First-principles data

According to time-dependent LDA, BaBe₂Cl₆ (space group P-1) has a main peak of electron energy loss by TDDFT of 23.2 eV. At the DFT-r2SCAN level, CuBe (space group Cmcm) shows a net magnetic moment of 0.00 μB/atom. At the r2SCAN+rVV10 level, CaAl₂Te₄ (space group I-4) shows a calculated least direct gap of 2.76 eV. According to DFT-r2SCAN, CdCN₂ (cadmium cyanamide) (space group R-3m) (remark: without LO-TO splitting) has a highest zone-center phonon frequency of 2040 cm-1.